DFT results

With r²SCAN+rVV10, we obtain for I-42d CdSnP2(100) on I-42d MgGeAs2(100), fit 2 (remark: not checked against measurements) a valence offset (film less substrate) of 0.00 eV and a conduction offset (film less substrate) of -0.38 eV.
Calculations on SiGe (110) on CuCl (110) with r²SCAN+rVV10 with dielectric-dependent hybrid r²SCAN band edges (remark: this method missed its lab check) yield a valence offset (film less substrate) of 1.60 eV and a conduction offset (film less substrate) of -0.43 eV.
Calculations on BeO (10-10) on GdAlO3 (110) with r²SCAN+rVV10 with HSE06 band edges (remark: 4f levels left out) yield a valence offset (film less substrate) of 0.56 eV and a conduction offset (film less substrate) of 3.32 eV.
Calculations on Pnma Sr2Sn(001) on P4bm Ba2TiSi2O8(100) with r²SCAN+rVV10 with HSE06 band edges yield a valence offset (film less substrate) of 4.84 eV and a conduction offset (film less substrate) of -0.49 eV.